Calculated properties

crystal  case  method  remark  result
Ti(CH3NCH2)(N(CH3)2)2Cp adsorbed on Si/Ti-terminated C54-TiSi2(131) (axes a < b < c)  -  rev-vdW-DF2  a bond is so stretched that an adsorbate may be little more than its pieces  longest C–N bond in the adsorbed species 1.48 Å; largest C-C bond length inside the adsorbate 1.43 Å
Ni(iPr-amd)2 adsorbed on Ni/Si-terminated NiSi(111) precovered with 0.6 iPr-amd per nm²  1.54 nm² cell, iPr-amd: N,N'-diisopropylacetamidinate  rev-vdW-DF2  the surface itself rearranges  longest C–N bond in the adsorbed species 1.50 Å